First-principles data

* Bi₂InSe₄ (R-3m): LDA+SOC atomic volume 25.9 Å³/atom
* Ga3Al2P3Sb2 (Imm2), (100) surface, 4.0 Å film: HSE06 surface formation energy 0.55 J m⁻²